Compound; Case; Theory; Remark; Result
oxygen interstitial in melt-quenched amorphous InGaZnO4 (3 K/ps); at a site where it rests at charge 0 as a peroxide ion, with O bonded to Ga at 1.93 Å, Ga at 1.94 Å, and O bonded to In at 2.25 Å, Zn at 2.38 Å, Fermi level at the conduction band minimum, against ½O2; r2SCAN; "a learned potential made the glass; not checked against measurements, and a related check on crystals missed; a single hole may be bound too weakly; one site in one model"; defect formation energy, q = -1 0.15 eV
atomic H adsorbed on Ru(10-15) precovered with 8.9 O per nm²; 1.35 nm² cell; optB88-vdW//rev-vdW-DF2; "the same calculation in rev-vdW-DF2 missed its lab check on clean surfaces; the search may have missed a lower arrangement of the layer"; "formation energy relative to H2(g) -0.10 eV; change in adsorption energy relative to the clean surface (positive = weaker binding) 0.50 eV"
Mo(110) with adsorbed CH2CHCH(CH2)O; -; r²SCAN+rVV10//rev-vdW-DF2; the same calculation in rev-vdW-DF2 missed its lab check; formation energy referenced to gas-phase CH4, H2O and H2 2.14 eV